Task: estimate the LDA result for a parallel bilayer of WSi2N4 midway between AbBcBbA BcCaCcB and AbBcBbA CaAbAaC stacking (notation starts at the bottom, capitals mark anions, charge added by symmetric dual gating, carriers thermalized at 300 K, structure kept fixed) (remark: not checked against measurements).
Answer: electronic free energy relative to AbBcBbA BcCaCcB stacking with 3×10¹³ electrons per cm² 9.84 meV per unit cell

Q: What does rev-vdW-DF2 give for a parallel bilayer of MoSi2N4 midway between AbBcBbA BcCaCcB and AbBcBbA CaAbAaC stacking (sites lettered from the bottom, anions in capitals, doped by two symmetric gates, carriers at 300 K, atoms held fixed) (remark: not checked against measurements)?
A: The electronic free energy relative to AbBcBbA BcCaCcB stacking with 3×10¹³ electrons per cm² is 11.40 meV per unit cell.